First-principles data

1. ScInAl2O6 in R3, neutral In vacancy, 40-atom cell: GGA-PBE total magnetic moment per cell 3 Bohr magnetons, largest atomic spin magnetic moment 0.476 Bohr magnetons
2. PdCs2C2 in P-3m1, no. 164, Ga substituting for C (Ga_C), 1 of 12 replaced: r²SCAN total magnetic moment per cell 1 Bohr magnetons, largest atomic spin magnetic moment 0.270 Bohr magnetons
3. cubic AlP, neutral Al-site vacancy (V_Al), cell size N_atoms = 32: GGA-PBE (remark: doubtful: the moment doesn't fit the electron count, so bands are partly filled on this k-mesh) total magnetic moment per cell 1.891 Bohr magnetons, largest atomic spin magnetic moment 0.102 Bohr magnetons
4. WSe2, Nb substituting for W (Nb_W) in a sheet, dopant: Nb, 14.3%: DFT-LDA (remark: doubtful) total magnetic moment per cell 0.268 Bohr magnetons, largest atomic spin magnetic moment 0.048 Bohr magnetons
5. SnSi5C6 in P3m1, no. 156, neutral Si-site vacancy (V_Si) (site 5 of 5), cell size N_atoms = 36: AM05 (remark: doubtful: the moment doesn't fit the electron count, so bands are partly filled on this k-mesh) total magnetic moment per cell 1.124 Bohr magnetons, largest atomic spin magnetic moment 0.223 Bohr magnetons
6. Ge5Si7 in Cm, neutral Si vacancy (site 2 of 7), 36-atom cell: GGA-PBE (remark: doubtful) total magnetic moment per cell 0.332 Bohr magnetons, largest atomic spin magnetic moment 0.071 Bohr magnetons
7. GaIn3As4 in P-43m, no. 215, neutral Ga-site vacancy (V_Ga), cell size N_atoms = 32: PBE+D3 (remark: doubtful) total magnetic moment per cell 0.000 Bohr magnetons, largest atomic spin magnetic moment 0.000 Bohr magnetons
8. KAuS in Cmcm, N substituting for S, 1 in 8: GGA-PBE total magnetic moment per cell 1 Bohr magnetons, largest atomic spin magnetic moment 0.717 Bohr magnetons
9. MoV2O8, Ti substituting for vanadium (Ti_V) (site 2 of 2) in a sheet, 1 of 6 replaced: r²SCAN total magnetic moment per cell 1 Bohr magnetons, largest atomic spin magnetic moment 0.415 Bohr magnetons
10. WZrLi2O6 in R3, no. 146, neutral Li-site vacancy (V_Li) (6-fold site), cell size N_atoms = 40: GGA-PBE total magnetic moment per cell 0.999 Bohr magnetons, largest atomic spin magnetic moment 0.111 Bohr magnetons
11. Mo2S2SeTe, Fe substituting for Mo (Fe_Mo) (next to 3 S, 2 Se and 1 Te) in a sheet, dopant: Fe, 8.33%: GGA-PBE total magnetic moment per cell 2 Bohr magnetons, largest atomic spin magnetic moment 1.251 Bohr magnetons
12. CdTe in P3m1, Bi substituting for Te, 1 in 18: HSE (remark: doubtful) total magnetic moment per cell 1 Bohr magnetons
13. AlSb, neutral Sb-site vacancy (V_Sb), cell size N_atoms = 54: PBE+D4 (remark: doubtful: the moment doesn't fit the electron count, so bands are partly filled on this k-mesh) total magnetic moment per cell 0.748 Bohr magnetons, largest atomic spin magnetic moment 0.031 Bohr magnetons
14. stishovite (SiO2) in P42/mnm, F substituting for O, 12.5% F: WC (remark: doubtful: the moment doesn't fit the electron count, so bands are partly filled on this k-mesh) total magnetic moment per cell 0.589 Bohr magnetons, largest atomic spin magnetic moment 0.221 Bohr magnetons
15. CdCl2, In substituting for Cd (In_Cd) in a sheet, dopant: In, 8.33%: GGA-PBEsol (remark: doubtful) total magnetic moment per cell 1 Bohr magnetons, largest atomic spin magnetic moment 0.385 Bohr magnetons
16. gamma-HMnO2 in P21/c, no. 14, N substituting for O (N_O) (3-fold site), 1 of 16 replaced: GGA-PBEsol total magnetic moment per cell 1 Bohr magnetons, largest atomic spin magnetic moment 3.035 Bohr magnetons